First-principles data

reaction Mo(N(CH3)2)N* → Mo(N(CH3)2)* + N* on Mo/N-terminated β-Mo2N(001) / RPBE//rev-vdW-DF2 / forward activation barrier from the adsorbed reactant 1.43 eV
the reaction Rh(acac)(CO)2* → Rh(CO)2* + acac* on Rh(111) precovered with 5.7 NH per nm², 1.57 nm² cell, acac: acetylacetonate / RPBE//rev-vdW-DF2 (remark: DFT didn't follow the whole path) / forward activation barrier from the adsorbed reactant 2.39 eV / E_TS relative to the gas-phase reactant 2.20 eV / E_TS(covered) − E_TS(clean), both relative to the gas phase 1.97 eV
reaction Ru(EtCp)2* → Ru(cyclo[C(CHCH3)CHCHCHCH])(EtCp)* + H* on Ru(0001) precovered with 7.5 O per nm², simulation cell of 1.59 nm² in the surface plane / rev-vdW-DF2 (remark: this method missed its lab check on clean surfaces' barriers; the barrier may be too high, as the path starts above the reactants' lowest state) / forward activation barrier from the adsorbed reactant 0.89 eV / E_TS(covered) − E_TS(clean), both relative to the gas phase 0.63 eV
CH2CHCH(CH2)O* dissociation to CH2CH(O)CHCH* + H* at the (110) surface of molybdenum / rev-vdW-DF2 (remark: this method missed its lab check) / forward activation barrier from the adsorbed reactant 0.41 eV
CCCH2O* dissociation to CCCHO* + H* at the (111) surface of copper / rev-vdW-DF2 (remark: this method missed its lab check) / forward activation barrier from the adsorbed reactant 1.06 eV
CHCH(O)CHC* dissociation to CCHCH(C)O* + H* at the (111) surface of iridium / RPBE//rev-vdW-DF2 / forward activation barrier from the adsorbed reactant 0.63 eV
the reaction SiBrCl3* → SiBrCl2* + Cl* on Si-terminated C54-TiSi2(111) / optB88-vdW//rev-vdW-DF2 (remark: the same calculation in rev-vdW-DF2 missed its lab check) / forward activation barrier from the adsorbed reactant 0.63 eV / E_TS relative to the gas-phase reactant 0.10 eV
CCO* dissociation to C2* + O* at the (111) surface of nickel / RPBE//rev-vdW-DF2 / forward activation barrier from the adsorbed reactant 2.76 eV
*CNH → *CN + *H on t-MoSi2(112) (tetragonal phase, Si-terminated) / optB88-vdW//rev-vdW-DF2 (remark: the same calculation in rev-vdW-DF2 missed its lab check) / forward activation barrier from the adsorbed reactant 1.13 eV
reaction SiC* → C* + Si* on Al-terminated θ-CuAl2(001) / RPBE//rev-vdW-DF2 (remark: the saddle has no imaginary mode on a rigid slab) / forward activation barrier from the adsorbed reactant 0.66 eV
the reaction AlBr2Cl* → AlBrCl* + Br* on Al/Sc-terminated Al3Sc(111) / RPBE//rev-vdW-DF2 / forward activation barrier from the adsorbed reactant 0.15 eV / E_TS relative to the gas-phase reactant -0.89 eV